Simulation summary

formula; symmetry; system; theory; remark; result
PbCdI4(103); I41/a; -; r²SCAN+rVV10; -; surface energy σ 0.19 J m⁻²
Cd4Ni3O10; P21/c; -; r2SCAN; -; "calculated density 6.95 g/cm3; signed distance to the hull of all other phases (positive above) 116 meV/atom; cohesive energy Ec 3.74 eV per atom"
Na2BiSbO6; R3; -; HSE06; -; theoretical band gap 3.18 eV
BaLa2O4; Fd-3m; -; r2SCAN; -; "self-trapped hole (STH) binding energy 0.47 eV; hole polaron level depth (ε_pol − E_VBM) 1.27 eV"
NaLiCaI4; P4122; -; r2SCAN; -; "calculated density 3.67 g/cm3; signed distance to the hull of all other phases (positive above) 12 meV/atom; cohesive energy Ec 3.00 eV per atom"
MnRu2Ga3; P-3m1; -; r2SCAN; -; formation energy per atom -0.34 eV per atom
SrAl4O7 (strontium dialuminate); P63/m; -; r2SCAN; -; magnetization M 0.00 μB per atom
Ag3Ta4S8; P63mc; -; r2SCAN; -; V/N 19.1 Å^3/atom
SrScHf2N4; Imma; -; r2SCAN; -; V/N 12.9 Å^3/atom
Nb2WMo2O14; C2/m; -; r²SCAN+rVV10; -; magnetization M 0.00 μB per atom
Ti3VReNiO; I41md; -; r2SCAN; the magnetic order is undecided; "largest atomic magnetic moment 0.40 μ_B; saturation magnetization 0.11 T; absolute DOS spin polarization at EF 11 %; energy advantage of parallel spin alignment over the best alternative arrangement 1 meV per magnetic atom"
Sr12Ti10GeSiO36(10-3); P2/m; -; r2SCAN; -; surface energy σ 1.26 J m⁻²
Mg3Se2I2; R-3m; -; r2SCAN; -; "shear modulus 14 GPa; Young's modulus of elasticity 34 GPa"
W2Co3Ge; P63/mmc; -; PBEsol; -; magnetization M 0.00 μB per atom
Na3TaO4 (sodium orthotantalate); P4122; -; r2SCAN; -; magnetization M 0.00 μB per atom
Ba3Mo2O8; C2; -; r²SCAN+U; -; magnetization M 0.00 μB per atom
Sr2MgP2; Cmc21; -; LAK; -; magnetization M 0.00 μB per atom
AlIrI2Br4; P-1; -; r²SCAN+rVV10; -; V/N 33.0 Å^3/atom
Cu3Sb; Cmcm; -; r2SCAN; -; magnetization M 0.00 μB per atom
Sr5La2Pd17; P-3m1; -; r2SCAN; -; magnetization M 0.00 μB per atom
RbLi2Sc3O6; R3m; -; HSE06; -; theoretical band gap 5.24 eV
LuPO4; I41/a; interstitial Ag; r²SCAN, against HSE06's band edges; -; "donor level below the CBM 2.32 eV; acceptor energy level EA measured from the top of the valence band 5.54 eV; distance of the deepest charge transition level from the closer band edge 2.32 eV"
MgAlSbSe; Pca21; -; r²SCAN+rVV10; -; magnetization M 0.00 μB per atom
LiLa3SnTe3; Cc; -; r²SCAN+rVV10; -; "calculated density 6.47 g/cm3; signed distance to the hull of all other phases (positive above) 108 meV/atom; cohesive energy Ec 4.60 eV per atom"
CsAlGeO4; P21; -; r²SCAN0; -; magnetization M 0.00 μB per atom
Mg5Rh2Pt4Sn; P4/mmm; -; PBEsol; -; theoretical band gap 0.00 eV
Ni2InPb2Bi4; Pmn21; -; r2SCAN; -; "calculated density 9.65 g/cm3; cohesive energy Ec 2.92 eV per atom; DOS(EF) 0.52 per eV per atom"
CaRh2Ga2; Fddd; -; r2SCAN; -; magnetization M 0.00 μB per atom
CuVO2; C2/m; (001) surface, on: cation; r²SCAN+U; -; adsorption energy of CO at a cation site -1.67 eV
Al2(CN2)3; R-3c; -; r2SCAN; -; "shear modulus 58 GPa; Young's modulus of elasticity 149 GPa"
CoNi2; Immm; -; r2SCAN; -; incompressibility 223 GPa
TaMnCo2; Fm-3m; -; r2SCAN; -; "current spin polarization P (majority minus minority) 90 %; ħω_p (minimum over directions) 4.14 eV; intraband plasma frequency maximised over crystal directions 4.14 eV; ρλ 13.4 10⁻¹⁶ Ω m²; resistivity × electron MFP, best axis 13.4 10⁻¹⁶ Ω m²; resistivity × electron MFP, worst axis 13.4 10⁻¹⁶ Ω m²"